Calculated properties

1. CuAlTe2 (copper aluminum telluride) in I-42d: TASK computed excess of the least direct gap over the band gap in TASK 0.04 eV
2. TaO(AsO4) in C2: TASK computed excess of the least direct gap over the band gap in TASK 0.50 eV
3. GeSi2As3 in Cmc21: TASK computed excess of the least direct gap over the band gap in TASK 0.62 eV
4. InAsSe3 in R3m: TASK computed excess of the least direct gap over the band gap in TASK 0.23 eV
5. NaCaMgSbTe in P3m1: TASK computed excess of the least direct gap over the band gap in TASK 0.66 eV
6. BeAlAsTe in R3m: TASK computed excess of the least direct gap over the band gap in TASK 0.79 eV
7. BaSn2(OH)6 in R-3: TASK computed excess of the least direct gap over the band gap in TASK 0.83 eV
8. beryllium sulfide (BeS2) in Pa-3: TASK computed excess of the least direct gap over the band gap in TASK 0.00 eV
9. titanium tin oxide (TiSnO3) in R3m: TASK computed excess of the least direct gap over the band gap in TASK 0.19 eV
10. ordered MgSe0.5S0.5 in R-3m: TASK computed excess of the least direct gap over the band gap in TASK 0.73 eV
11. LiBe2NbO4 in P63/mmc: TASK computed excess of the least direct gap over the band gap in TASK 0.18 eV
12. HgGa2Ge2Si4Se2 in P-3m1: TASK computed excess of the least direct gap over the band gap in TASK 0.02 eV
13. AgHgZnInS4 in I-4: TASK computed excess of the least direct gap over the band gap in TASK 0.00 eV
14. Sc2SnO4 in Pnma: TASK computed excess of the least direct gap over the band gap in TASK 0.12 eV
15. gallium molybdenum sulfide (Ga3Mo2S7) in P-6: TASK computed excess of the least direct gap over the band gap in TASK 0.38 eV
16. InSiPS in Cmc21: TASK computed excess of the least direct gap over the band gap in TASK 0.11 eV